First-principles data

Compound & System & Method & Remark & Result \\
\hline
a-InGaZnO (In:Ga:Zn = 1:1:2) & O atom (bonded to 1 Ga and 2 Zn at 1.80 to 1.96 Å), non-defective cell, melt-quench realization 2 & r²SCAN & such values missed their lab check; a learned potential made the glass; the sign means little, as η is near 1 & ¹⁷O quadrupolar coupling constant C_Q 4.42 MHz; electric field gradient asymmetry parameter 0.99 \\
InGaZnO$_4$ in the amorphous phase & O atom (bonded to 3 In; 1.81 Å from the defect) at interstitial H (charge +1; as a hydroxyl; nearest metals Ga at 2.4 Å, In at 2.5 Å, In at 2.7 Å, In at 2.9 Å and In at 3.0 Å) & r²SCAN & such values missed their lab check; a learned potential made the glass & ¹⁷O quadrupolar coupling constant C_Q 3.87 MHz; electric field gradient asymmetry parameter 0.25 \\
a-InGaZnO (In:Ga:Zn = 2:1:1) & O atom (bonded to 2 Ga and 1 Zn; 2.96 Å from the defect) at an O vacancy holding two H (charge +2; as one H on metal and a hydroxyl; the missing O was bonded to 2 Ga and 1 Zn; nearest metals Ga at 1.8 Å, Ga at 1.9 Å, Zn at 2.1 Å, Ga at 2.5 Å and Ga at 3.7 Å) & r²SCAN & such values missed their lab check; a learned potential made the glass & ¹⁷O quadrupolar coupling constant C_Q 4.82 MHz; electric field gradient asymmetry parameter 0.86 \\
a-InGaZnO (In:Ga:Zn = 3:1:2) & O atom (bonded to 3 In and 1 Zn at 2.01 to 2.19 Å), non-defective cell, melt-quench realization 5 & HSE06 on r2SCAN geometries & such values missed their lab check; a learned potential made the glass; the sign means little, as η is near 1 & ¹⁷O quadrupolar coupling constant C_Q 2.37 MHz \\
amorphous In-Zn mixed oxide with a molar In-to-Zn ratio of 1:3 & O atom (neighbours Zn at 1.95 Å (which has 4 O), Zn at 1.98 Å (4 O), In at 2.19 Å (6 O), Zn at 2.30 Å (4 O); 2.65 Å from the defect) at interstitial H (charge -1; as H on metal; nearest metals Zn at 1.6 Å, Zn at 1.8 Å, Zn at 1.8 Å, Zn at 2.5 Å and Zn at 3.3 Å) & HSE06 on r2SCAN geometries & such values missed their lab check; a learned potential made the glass; usually not the lowest form at this charge & ¹⁷O quadrupolar coupling constant C_Q 4.50 MHz; electric field gradient asymmetry parameter 0.77 \\
a-InGaZnO (In:Ga:Zn = 1:2:1) & O atom (bonded to 1 In, 1 Ga and 1 Zn; to 1 In, 1 Ga and 2 Zn without the defect; 2.80 Å from the defect) at interstitial H (charge -1; as H on metal; nearest metals Zn at 1.6 Å, In at 1.9 Å, Ga at 2.8 Å, In at 2.9 Å and In at 2.9 Å) & HSE06 on r2SCAN geometries & such values missed their lab check; a learned potential made the glass; usually not the lowest form at this charge & ¹⁷O quadrupolar coupling constant C_Q 3.19 MHz \\
a-InGaZnO (In:Ga:Zn = 3:1:1) & O atom (bonded to 4 In at 2.09 to 2.48 Å), non-defective cell, melt-quench realization 4 & HSE06 on r2SCAN geometries & such values missed their lab check; a learned potential made the glass & ¹⁷O quadrupolar coupling constant C_Q -2.94 MHz \\
amorphous In-Ga mixed oxide with a molar In-to-Ga ratio of 3:1 & O atom (bonded to 2 In and 1 Ga; to 3 In without the defect; 3.22 Å from the defect) at an O vacancy holding one H (charge -1; as H on metal; the missing O was bonded to 3 In and 1 Ga; nearest metals In at 2.0 Å, Ga at 2.1 Å, In at 2.5 Å, In at 3.3 Å and In at 3.6 Å) & r²SCAN & such values missed their lab check; a learned potential made the glass; it may ionize in a larger cell; metals trap two of the electrons, and in HSE06 such forms are almost never as stable as charge +1; includes a lasting rearrangement of the glass & ¹⁷O quadrupolar coupling constant C_Q 4.48 MHz; electric field gradient asymmetry parameter 0.25 \\